Simulation summary

## PbP₂O₇ (space group P2₁2₁2₁)
r2SCAN results
remark: without LO-TO splitting
top zone-centre optical mode: 1237 1/cm